Simulation summary

(111) face of bare palladium, ordered monolayer of the amine C18H39N (R-NH2 → RNH2*, R = octadecyl), 4.36 × 10¹⁴ molecules/cm², 2 per cell
functional: optB88-vdW on rev-vdW-DF2 geometries
remark: this kind of calculation missed its lab check; r2SCAN+rVV10's magnetism here may be an artefact; such changes were mostly too negative; noisy by about 0.05 eV
work function shift ΔΦ on coating: -2.97 eV

(110) face of bare tungsten, ordered monolayer of the carboxylic acid C12H24O3 (R-COOH → RCOO* + ½ H2, R = 11-hydroxyundecyl), 4.72 × 10¹⁴ molecules/cm², 1 per cell
functional: optB88-vdW on rev-vdW-DF2 geometries
remark: this kind of calculation missed its lab check; such changes were mostly too negative; noisy by about 0.05 eV; a carboxylate has bent over, and binds through its carbon too
work function shift ΔΦ on coating: -0.53 eV

bare GaN(10-10), ordered monolayer of the alcohol C18H38O (R-OH → RO* + H*, R = octadecyl, H* on a surface anion), 2.43 molecules per nm², 2 per cell
functional: optB88-vdW on rev-vdW-DF2 geometries
remark: this kind of calculation missed its lab check; such changes were mostly too negative
work function change upon coating (vacuum level shift, no band bending): -0.26 eV

(111) face of bare platinum, ordered monolayer of the thiol C10H5F17S (R-SH → RS* + ½ H2, R = 1H,1H,2H,2H-perfluorodecyl), 3 × 10¹⁴ molecules/cm², 1 per cell
functional: rev-vdW-DF2
remark: this kind of calculation missed its lab check; such changes were mostly too negative
work function shift ΔΦ on coating: -0.30 eV

adsorbate-free monoclinic ZrO2(-111) surface, ordered monolayer of the thiol C7H8S (R-SH → RS* + H*, R = benzyl, H* on a surface anion), 4.51 × 10¹⁴ molecules/cm², 2 per cell
functional: BEEF-vdW on rev-vdW-DF2 geometries
remark: this kind of calculation missed its lab check; such changes were mostly too negative; protons moved, so the layer isn't quite the equation's product
work function change upon coating (vacuum level shift, no band bending): -1.20 eV

(111) face of bare rhodium, ordered monolayer of the thiol C11H24OS (R-SH → RS* + ½ H2, R = 11-hydroxyundecyl), 4.6 × 10¹⁴ molecules/cm², 2 per cell
functional: r²SCAN+rVV10 on rev-vdW-DF2 geometries
remark: this kind of calculation missed its lab check; such changes were mostly too negative
work function shift ΔΦ on coating: -2.29 eV

uncovered (110) surface of TiO2 with the rutile structure, ordered monolayer of the thiol C10H5F17S (R-SH → RS* + H*, R = 1H,1H,2H,2H-perfluorodecyl, H* on a surface anion), 2.09 × 10¹⁴ molecules/cm², 2 per cell
functional: BEEF-vdW on rev-vdW-DF2 geometries
remark: this kind of calculation missed its lab check; sensitive to the slab's thickness; such changes were mostly too negative
work function change upon coating (vacuum level shift, no band bending): -0.02 eV

bare Al(111), ordered monolayer of the phosphonic acid C12H27O3P (R-PO(OH)2 → RPO3* + H2, R = dodecyl), 3.63 molecules per nm², 1 per cell
functional: optB88-vdW on rev-vdW-DF2 geometries
remark: this kind of calculation missed its lab check; such changes were mostly too negative; noisy by about 0.05 eV; a thicker slab binds a little more weakly
work function shift ΔΦ on coating: -1.11 eV

bare tetragonal SrTiO3(001), TiO2-ended, ordered monolayer of the sulfonic acid C12H26O3S (R-SO3H → RSO3* + H*, R = dodecyl, H* on a surface anion), 3.3 × 10¹⁴ molecules/cm², 1 per cell
functional: BEEF-vdW on rev-vdW-DF2 geometries
remark: this kind of calculation missed its lab check; such changes were mostly too negative
work function change upon coating (vacuum level shift, no band bending): -1.03 eV

bare Ir(111), ordered monolayer of the thiol C11H22S (R-SH → RS* + ½ H2, R = undec-10-enyl), 4.49 molecules per nm², 2 per cell
functional: BEEF-vdW on rev-vdW-DF2 geometries
remark: this kind of calculation missed its lab check; such changes were mostly too negative
work function shift ΔΦ on coating: -1.63 eV

bare (10-10) surface of AlN, ordered monolayer of C6H6O (R-OH → RO* + H*, R = phenyl, H* on a surface anion), 3.24 × 10¹⁴ molecules/cm², 1 per cell
functional: BEEF-vdW on rev-vdW-DF2 geometries
remark: this kind of calculation missed its lab check; such changes were mostly too negative
work function change upon coating (vacuum level shift, no band bending): -0.75 eV

bare (100) surface of TiN, ordered monolayer of the sulfonic acid C4H10O3S (R-SO3H → RSO3* + ½ H2, R = butyl), 4.48 × 10¹⁴ molecules/cm², 2 per cell
functional: BEEF-vdW on rev-vdW-DF2 geometries
remark: this kind of calculation missed its lab check; such changes were mostly too negative
work function shift ΔΦ on coating: 1.17 eV

bare Ni(111), ordered monolayer of the thiol C12H26S (R-SH → RS* + ½ H2, R = dodecyl), 5.5 molecules per nm², 2 per cell
functional: BEEF-vdW on rev-vdW-DF2 geometries
remark: this kind of calculation missed its lab check; such changes were mostly too negative; not fully relaxed
work function shift ΔΦ on coating: -1.55 eV

bare (110) surface of RuAl, ordered monolayer of the thiol C12H23F3S (R-SH → RS* + ½ H2, R = 12,12,12-trifluorododecyl), 3.19 × 10¹⁴ molecules/cm², 2 per cell
functional: rev-vdW-DF2
remark: this kind of calculation missed its lab check; r2SCAN+rVV10's magnetism here may be an artefact; such changes were mostly too negative
work function shift ΔΦ on coating: -0.09 eV

bare Ga2O3(010) in its β phase, ordered monolayer of the sulfonic acid C6H6O3S (R-SO3H → RSO3* + H*, R = phenyl, H* on a surface anion), 2.91 × 10¹⁴ molecules/cm², 2 per cell
functional: optB88-vdW on rev-vdW-DF2 geometries
remark: this kind of calculation missed its lab check; such changes were mostly too negative
work function change upon coating (vacuum level shift, no band bending): -0.85 eV

bare Nb(110), ordered monolayer of the phosphonic acid C4H11O3P (R-PO(OH)2 → RPO3H* + ½ H2, R = butyl), 4.34 molecules per nm², 1 per cell
functional: r²SCAN+rVV10 on rev-vdW-DF2 geometries
remark: this kind of calculation missed its lab check; such changes were mostly too negative
work function shift ΔΦ on coating: -2.53 eV

uncovered (110) surface of GeO2 with the rutile structure, ordered monolayer of the phosphonic acid C12H27O3P (R-PO(OH)2 → RPO3H* + H*, R = dodecyl, H* on a surface anion), 3.74 × 10¹⁴ molecules/cm², 2 per cell
functional: r²SCAN+rVV10 on rev-vdW-DF2 geometries
remark: this kind of calculation missed its lab check; sensitive to the slab's thickness; such changes were mostly too negative
work function change upon coating (vacuum level shift, no band bending): -2.10 eV

(111) face of bare gold, ordered monolayer of the sulfonic acid C10H5F17O3S (R-SO3H → RSO3* + ½ H2, R = 1H,1H,2H,2H-perfluorodecyl), 2.29 × 10¹⁴ molecules/cm², 1 per cell
functional: rev-vdW-DF2
remark: this kind of calculation missed its lab check; such changes were mostly too negative; without the herringbone reconstruction
work function shift ΔΦ on coating: -0.48 eV

uncovered (110) surface of SnO2 with the rutile structure, ordered monolayer of the carboxylic acid C13H23F3O2 (R-COOH → RCOO* + H*, R = 12,12,12-trifluorododecyl, H* on a surface anion), 3.11 × 10¹⁴ molecules/cm², 2 per cell
functional: BEEF-vdW on rev-vdW-DF2 geometries
remark: this kind of calculation missed its lab check; sensitive to the slab's thickness; such changes were mostly too negative
work function change upon coating (vacuum level shift, no band bending): -0.90 eV

bare (111) surface of Cu2O, ordered monolayer of the carboxylic acid C12H25NO2 (R-COOH → RCOO* + H*, R = 11-aminoundecyl, H* on a surface anion), 4.84 × 10¹⁴ molecules/cm², 3 per cell
functional: r²SCAN+rVV10 on rev-vdW-DF2 geometries
remark: this kind of calculation missed its lab check; such changes were mostly too negative; a non-stoichiometric surface may be more stable; not every molecule is bonded to the surface; protons moved, so the layer isn't quite the equation's product; includes a rearrangement of the surface
work function change upon coating (vacuum level shift, no band bending): -2.43 eV

adsorbate-free monoclinic HfO2(001) surface, ordered monolayer of the thiol C6H5F9S (R-SH → RS* + H*, R = 1H,1H,2H,2H-perfluorohexyl, H* on a surface anion), 1.9 × 10¹⁴ molecules/cm², 1 per cell
functional: rev-vdW-DF2
remark: this kind of calculation missed its lab check; such changes were mostly too negative; the surface may rebuild to a lower form; includes a rearrangement of the surface
work function change upon coating (vacuum level shift, no band bending): -0.15 eV

bare TiC(100), ordered monolayer of the thiol C10H5F17S (R-SH → RS* + ½ H2, R = 1H,1H,2H,2H-perfluorodecyl), 2.68 molecules per nm², 1 per cell
functional: rev-vdW-DF2
remark: this kind of calculation missed its lab check; such changes were mostly too negative
work function shift ΔΦ on coating: -0.15 eV

bare WC(0001), ending in W, ordered monolayer of the carboxylic acid C13H26O2 (R-COOH → RCOO* + ½ H2, R = dodecyl), 5.47 × 10¹⁴ molecules/cm², 2 per cell
functional: BEEF-vdW on rev-vdW-DF2 geometries
remark: this kind of calculation missed its lab check; such changes were mostly too negative; a carboxylate has bent over, and binds through its carbon too
work function shift ΔΦ on coating: -1.15 eV

bare (110) surface of NiAl, ordered monolayer of the phosphonic acid C6H2F5O3P (R-PO(OH)2 → RPO3H* + ½ H2, R = pentafluorophenyl), 4.33 × 10¹⁴ molecules/cm², 2 per cell
functional: optB88-vdW on rev-vdW-DF2 geometries
remark: this kind of calculation missed its lab check; such changes were mostly too negative; noisy by about 0.05 eV
work function shift ΔΦ on coating: -0.40 eV